DFT results

Formula, System, Functional, Remark, Computed change in the band gap on doping (between the host-like band edges) [eV]
"Mg-doped InP (F-43m, 6.25% of In sites substituted, 1.2×10²¹ cm⁻³)", "periodic array of neutral dopants, at the undoped r2SCAN+rVV10 lattice, no spin-orbit coupling", r²SCAN, the same calculation in HSE06 missed its lab check, 0.116
"In-doped SiGe (F-43m, 8.7×10²⁰ cm⁻³, 3.7% of Si sites substituted)", "ordered alloy, periodic array of neutral dopants, at the undoped r2SCAN lattice, no spin-orbit coupling", TASK on r2SCAN geometries, the same calculation in HSE06 missed its lab check, -0.201
"Mg-doped ZnO (P63mc, 6.25% of Zn sites substituted, 2.6×10²¹ cm⁻³)", "periodic array of neutral dopants, at the undoped r2SCAN lattice, no spin-orbit coupling", HSE06 on r2SCAN geometries, this method missed its lab check, 0.131
InGaZnO4 (R3m) with Hf on 25% of the Ga sites (3.1×10²¹ cm⁻³), "crystal with Ga and Zn in separate layers, periodic array of neutral dopants, at the undoped r2SCAN lattice, no spin-orbit coupling", r²SCAN, the same calculation in HSE06 missed its lab check, 0.178
Mo-site-doped 2H-MoSe2 (P63/mmc) with an atomic ratio Nb/(Mo + Nb) of 4.17% (6.7×10²⁰ cm⁻³), "bulk layered crystal, periodic array of neutral dopants, at the undoped r2SCAN+rVV10 lattice, no spin-orbit coupling", LAK on r2SCAN+rVV10 geometries, the same calculation in HSE06 missed its lab check, -0.037
GaAs (F-43m) with Si on 6.25% of the As sites (1.4×10²¹ cm⁻³), "periodic array of neutral dopants, at the undoped r2SCAN lattice, no spin-orbit coupling", r²SCAN, the same calculation in HSE06 missed its lab check, 0.022
"Si3Ge:As (P-4m2, [As] = 7.5×10²⁰ cm⁻³, 2.08% of Si sites)", "ordered alloy, periodic array of neutral dopants, site beside 2 Si and 2 Ge, at the undoped r2SCAN lattice, site symmetry mm2, no spin-orbit coupling", r²SCAN, "the same calculation in HSE06 missed its lab check; another form is close in energy, and other methods may prefer it", 0.015
"Lu-doped ZnO (P63mc, 6.25% of Zn sites substituted, 2.6×10²¹ cm⁻³)", "periodic array of neutral dopants, at the undoped r2SCAN lattice, no spin-orbit coupling", LAK on r2SCAN geometries, the same calculation in HSE06 missed its lab check, 0.002
"Ga-doped SiGe (F-43m, 2.2×10²⁰ cm⁻³, 0.926% of Si sites substituted)", "ordered alloy, periodic array of neutral dopants, at the undoped r2SCAN lattice, no spin-orbit coupling", TASK on r2SCAN geometries, the same calculation in HSE06 missed its lab check, -0.027
P6₃mc phase of ZnO with 2.08% of its zinc atoms replaced by niobium (8.8×10²⁰ cm⁻³), "periodic array of neutral dopants, at the undoped r2SCAN lattice, site symmetry m, no spin-orbit coupling", TASK on r2SCAN geometries, "the same calculation in HSE06 missed its lab check; another form is close in energy, and other methods may prefer it; dopant states pin the Fermi level, so the carrier count is an estimate", -0.041
4H-SiC (P63mc) with As on 0.781% of the Si sites (3.8×10²⁰ cm⁻³), "periodic array of neutral dopants, site beside 4 C (quasi-cubic), at the undoped r2SCAN lattice, site symmetry 3m, no spin-orbit coupling", r²SCAN, "the same calculation in HSE06 missed its lab check; another form is close in energy, and other methods may prefer it", -0.021
"Bi-doped Si3Ge (P-4m2, 1.5×10²¹ cm⁻³, 4.17% of Si sites substituted)", "ordered alloy, periodic array of neutral dopants, site beside 2 Si and 2 Ge, at the undoped r2SCAN lattice, site symmetry mm2, no spin-orbit coupling", r²SCAN, "the same calculation in HSE06 missed its lab check; another form is close in energy, and other methods may prefer it", -0.007
SnO2 (P42/mnm) with Ti on 4.17% of the Sn sites (1.1×10²¹ cm⁻³), "periodic array of neutral dopants, at the undoped r2SCAN lattice, no spin-orbit coupling", HSE06 on r2SCAN geometries, this method missed its lab check, 0.101
InGaZnO4 (R3m) with Be on 25% of the Zn sites (3.1×10²¹ cm⁻³), "crystal with Ga and Zn in separate layers, periodic array of neutral dopants, at the undoped r2SCAN lattice, no spin-orbit coupling", r²SCAN, the same calculation in HSE06 missed its lab check, 0.210
R3m phase of InGaZnO4 with fluorine impurities occupying 1.56% of the oxygen lattice sites (7.7×10²⁰ per cm³), "crystal with Ga and Zn in separate layers, periodic array of neutral dopants, site beside 1 Ga and 3 Zn, at the undoped r2SCAN lattice, site symmetry 3m, no spin-orbit coupling", r²SCAN, "the same calculation in HSE06 missed its lab check; another form is close in energy, and other methods may prefer it", 0.005
"Bi-doped Si3Ge (P-4m2, 1.5×10²¹ cm⁻³, 12.5% of Ge sites substituted)", "ordered alloy, periodic array of neutral dopants, at the undoped r2SCAN lattice, no spin-orbit coupling", HSE06 on r2SCAN geometries, this method missed its lab check, -0.406
β-Ga2O3 (C2/m) with Ti on 4.17% of the Ga sites (1.6×10²¹ cm⁻³), "periodic array of neutral dopants, site beside 6 O, at the undoped r2SCAN lattice, site symmetry m, no spin-orbit coupling", HSE06 on r2SCAN geometries, this method missed its lab check; other states lie between the host-like edges, 0.139
"Be-doped InP (F-43m, 6.25% of In sites substituted, 1.2×10²¹ cm⁻³)", "periodic array of neutral dopants, at the undoped r2SCAN+rVV10 lattice, no spin-orbit coupling", TASK on r2SCAN geometries, the same calculation in HSE06 missed its lab check, 0.004
"Mg-doped InP (F-43m, 6.1×10²⁰ cm⁻³, 3.12% of In sites substituted)", "periodic array of neutral dopants, at the undoped r2SCAN+rVV10 lattice, no spin-orbit coupling", LAK on r2SCAN geometries, the same calculation in HSE06 missed its lab check, 0.043
"Ge:As (Fd-3m, [As] = 6.8×10²⁰ cm⁻³, 1.56% of Ge sites)", "periodic array of neutral dopants, at the undoped r2SCAN lattice, no spin-orbit coupling, conduction band edge taken at L", HSE06 on r2SCAN geometries, this method missed its lab check; the band edge that is followed isn't the host's outermost in this method, -0.043
"B-doped Si (Fd-3m, 3.12 at.% substitutional B, 1.5×10²¹ cm⁻³)", "periodic array of neutral dopants, at the undoped r2SCAN lattice, no spin-orbit coupling", r²SCAN, the same calculation in HSE06 missed its lab check, -0.017
"Zr-doped SnO2 (P42/mnm, 6.25% of Sn sites substituted, 1.7×10²¹ cm⁻³)", "periodic array of neutral dopants, at the undoped r2SCAN lattice, no spin-orbit coupling", LAK on r2SCAN geometries, the same calculation in HSE06 missed its lab check, 0.271
"As-doped Si3Ge (P-4m2, 1.5×10²¹ cm⁻³, 12.5% of Ge sites substituted)", "ordered alloy, periodic array of neutral dopants, at the undoped r2SCAN lattice, no spin-orbit coupling", LAK on r2SCAN geometries, the same calculation in HSE06 missed its lab check, -0.107
P6₃mc phase of GaN with 2.08% of its nitrogen atoms replaced by tellurium (9.2×10²⁰ cm⁻³), "periodic array of neutral dopants, at the undoped r2SCAN lattice, no spin-orbit coupling", TASK on r2SCAN geometries, the same calculation in HSE06 missed its lab check, -0.150
"Ga-doped SiGe (F-43m, 6.25% of Si sites substituted, 1.5×10²¹ cm⁻³)", "ordered alloy, periodic array of neutral dopants, at the undoped r2SCAN lattice, no spin-orbit coupling", TASK on r2SCAN geometries, the same calculation in HSE06 missed its lab check, -0.086
InP (F-43m) with C on 6.25% of the P sites (1.2×10²¹ cm⁻³), "periodic array of neutral dopants, at the undoped r2SCAN+rVV10 lattice, no spin-orbit coupling", LAK on r2SCAN geometries, the same calculation in HSE06 missed its lab check, -0.232
2H-MoSe2 (P63/mmc) with Ta on 12.5% of the Mo sites (2.0×10²¹ cm⁻³), "bulk layered crystal, periodic array of neutral dopants, at the undoped r2SCAN+rVV10 lattice, no spin-orbit coupling", HSE06 on r2SCAN+rVV10 geometries, this method missed its lab check, -0.148
"Si3Ge:C (P-4m2, [C] = 2.5×10²⁰ cm⁻³, 2.08% of Ge sites)", "ordered alloy, periodic array of neutral dopants, at the undoped r2SCAN lattice, no spin-orbit coupling", LAK on r2SCAN geometries, the same calculation in HSE06 missed its lab check, 0.003
"Bi-doped InP (F-43m, 6.25% of P sites substituted, 1.2×10²¹ cm⁻³)", "periodic array of neutral dopants, at the undoped r2SCAN+rVV10 lattice, no spin-orbit coupling", LAK on r2SCAN geometries, the same calculation in HSE06 missed its lab check, -0.225
"Ge-doped InAs (F-43m, 6.25% of As sites substituted, 1.1×10²¹ cm⁻³)", "periodic array of neutral dopants, at the undoped r2SCAN+rVV10 lattice, no spin-orbit coupling", r²SCAN, the same calculation in HSE06 missed its lab check, -0.037
P6₃mc phase of ZnO with 1.39% of its zinc atoms replaced by zirconium (5.9×10²⁰ cm⁻³), "periodic array of neutral dopants, at the undoped r2SCAN lattice, no spin-orbit coupling", LAK on r2SCAN geometries, the same calculation in HSE06 missed its lab check, -0.006
R3m phase of InGaZnO4 with scandium impurities occupying 6.25% of the indium lattice sites (7.7×10²⁰ per cm³), "crystal with Ga and Zn in separate layers, periodic array of neutral dopants, at the undoped r2SCAN lattice, no spin-orbit coupling", LAK on r2SCAN geometries, the same calculation in HSE06 missed its lab check, 0.069